First-principles data

Within B2GP-PLYP-D3(BJ)//ωB97X-D3(BJ), the gas-phase dissociative electron attachment e⁻ + AlMe(OMe)2 → Al(OMe)2 + CH3⁻ (remark: not checked against measurements) is found to have a thermochemical threshold energy at 0 K of 3.56 eV.